Simulation summary

Formula & Space group & Case & Theory & Density of states within about 0.2 eV of the Fermi level [states/eV per atom] \\
\hline
Ni$_{2}$Sn$_{3}$(0001) & #194 & 18.5 Å film & PBEsol & 0.456 \\